First-principles data

YAuO2(SeO4) (space group C2/m) was studied in DFT-HSE06, where its theoretical electronic band gap equals 3.32 eV.
Within DFT-HSE06, CsAgTe (space group I4/mmm) is found to have a theoretical electronic band gap of 1.82 eV.
Li2CaGeO4 (space group I-42m) was studied in DFT-HSE06, where its theoretical electronic band gap equals 6.22 eV.
Within DFT-HSE06, BiSbTe3 (space group R3m) is found to have a theoretical electronic band gap of 0.65 eV.
Within DFT-HSE06, Cs2PtHg (space group Fm-3m) is found to have a theoretical electronic band gap of 0.72 eV.
K3YCl6 (space group Fm-3m) was studied in DFT-HSE06, where its theoretical electronic band gap equals 5.95 eV.
BaPd (space group Cmcm) was studied in r2SCAN+rVV10, where its theoretical electronic band gap equals 0.00 eV.
Na2PdH4 (space group P4/mmm) was studied in r2SCANh, where its theoretical electronic band gap equals 1.28 eV.
Tb2MgS4 (space group C2/m) was studied in r2SCAN+rVV10 (remark: 4f levels left out), where its theoretical electronic band gap equals 2.41 eV.
Within r2SCAN+rVV10, HgAs2 (space group C2/m) is found to have a theoretical electronic band gap of 0.00 eV.
Rb4I3Br (space group Cmmm) was studied in DFT-HSE06, where its theoretical electronic band gap equals 4.87 eV.
Within DFT-r2SCAN, WIrB4 (space group Pmmn) (without spin polarization) is found to have a theoretical electronic band gap of 0.00 eV.